DFT results

MoSn3Se8 (P3m1, no. 156) (fixed MoSn3S8 cell) was studied in mTASK (remark: doubtful), where its density of states N(E) averaged over approximately E_F ± 0.4 eV equals 0.169 states/eV per atom.